Mg5PdIn (space group P4/mmm) | hybrid DFT (HSE06) (remark: without LO-TO splitting) | top optical phonon: 261 cm⁻¹
Ru$_{3}$CoNi$_{2}$ intermetallic (space group Pmmm), on the lattice of Fe3CoNi2 | DFT (r2SCAN) | calculated band gap: 0.00 eV
barium lead selenide (BaPb$_{3}$Se$_{4}$) (space group Cmmm), on the lattice of SrPb3Se4 | DD-RSH-CAM+SOC | calculated band gap: 0.44 eV
Ga2AlBSb4 (space group P3m1), -2% biaxial strain in the (0001) plane | DFT (PBEsol) | lowest optical phonon at the zone centre (negative if imaginary): 33.66 cm⁻¹